| Crystal | System | Functional | Remark | Harmonic wavenumber (intensity-weighted mean) [cm-1] |
|---|---|---|---|---|
| α-cristobalite SiO2(101) surface with 4.9 single silanol groups per nm² | band of the umbrella of CH3 bonded to C (2 modes per cell) at the reacting site after the step O-HfCl3* + iPrOH → O-HfCl2(OiPr)* + HCl (earlier: HfCl4 binds at O-H and loses Cl as HCl), 1.6 nm² cell | r2SCAN+rVV10 | such values missed their lab check in r2SCAN+rVV10; the product may have lower forms | 1386 |